{"compound": "Ti5Re3", "space_group": "P4/mmm", "method": "PET-MAD-S 1.6 (machine-learned potential)", "elastic modulus C44 [GPa]": 55.98, "Poisson's ratio (Hill)": 0.323, "vL (polycrystal) [km s⁻¹]": 4.681, "speed of sound (shear waves, polycrystal) [km s⁻¹]": 2.396, "Debye temperature (elastic) [K]": 319.2}
{"compound": "ordered HgS0.25Te0.75", "space_group": "R3m", "system": "on the lattice of Cd4STe3", "method": "LDA", "mean density of states in a window of roughly ±0.2 eV centred on EF [states/eV per atom]": 0.067}